Simulation summary

- Cu2SiS3(010) surface (space group No. 44), thickness t = 10.8 Å: DFT-PBEsol electron affinity 4.37 eV
- Pt2SSe3 (space group No. 6), freestanding sheet, 1 monolayer: HSE06+D3 (remark: doubtful) electron affinity 4.37 eV